Computed values

a free-standing HfO₂ slab (parent phase: polar orthorhombic Pca21, orientation: (111), cation layers: 5) (polarized along c, with F⁻ adsorbates on the positive surface and fluorine substituted for oxygen on the negative, each at a coverage of 2 per 45 Å²) was studied in r2SCAN+rVV10 (remark: not checked against measurements; the k-mesh can miss a band edge), where its ionization potential E_vac − E_VBM at the positively polarized surface equals 6.55 eV, its ionization potential (IP) of the negative polar face equals 6.50 eV, its E_vac − E_CBM at the positive polar face equals 1.91 eV, its electron affinity of the negative polar surface equals 1.86 eV and its computed bandgap energy (counting any surface states) equals 4.6 eV.

a free-standing (001) film of 2 cation layers cut from polar orthorhombic (Pca21) ZrO2 (polar axis c, with 2 × (O replaced by 2 F) on each face per 27 Å² cell, faces named by its polarization as cut) was studied in HSE06 on r2SCAN+rVV10 geometries (remark: not checked against measurements; the film left that phase as it relaxed, and what it became depends on the search; the k-mesh can miss a band edge), where its ionization potential E_vac − E_VBM at the positively polarized surface equals 8.77 eV, its ionization potential (IP) of the negative polar face equals 8.77 eV, its E_vac − E_CBM at the positive polar face equals 2.85 eV, its electron affinity of the negative polar surface equals 2.85 eV and its computed bandgap energy (counting any surface states) equals 5.9 eV.

a slab model of the tetragonal Hf₀.₅Zr₀.₅O₂ (112) surface (P42/nmc, free-standing, 8 cation layers) (bare slab biaxially strained by +1.5%, Hf and Zr on alternating cation planes, indices based on a 3.6 × 3.6 × 5.2 Å unit cell) was studied in r2SCAN+rVV10 (remark: the same calculation in HSE06 missed its lab check; it may have no barrier to the lower form; only metastable; the k-mesh can miss a band edge), where its bulk-referenced ionization potential (average of the two surfaces) equals 7.12 eV.